Computed values

Compound & Space group & Case & Method & Result \\
\hline
Pb₂SnSi₁₃ & P4̄2m, #111 & (001)-plane biaxial strain: +2.4%, cell clamped out of plane & M06-SX & calculated min. direct gap 0.297 eV \\
TlK₂CsCl₄ & P2/m, #10 & ε_biax = +1% in the (010) plane & PBEsol0 & calculated min. direct gap 5.687 eV; median optical transition energy E_med 10.78 eV \\
PbGaKS₄ & I4̄, #82 & - & WC & calculated min. direct gap 1.699 eV \\
C₈H₉NSe & P1̄, #2 & - & HSE06+D3 & calculated min. direct gap 3.134 eV \\
InAlFe₃Si₃ & P1̄, #2 & ε_biax = -1% in the (001) plane & DFT-HSE06 & calculated min. direct gap 1.001 eV; elastic strain energy 3.204 meV atom⁻¹; average in-plane stress (tensile positive) -3.978 GPa \\
TaKO₂ & R3m, #160 & - & DFT-PBEsol & calculated min. direct gap 1.585 eV \\
Pb₃Te₂Br₂ & C2/m, #12 & ε_biax = -1.5% in the (001) plane & TASK & calculated min. direct gap 2.183 eV \\
Sc₂CF₂ & R3̄m, #166 & - & evGW0@r2SCAN & calculated min. direct gap 2.888 eV \\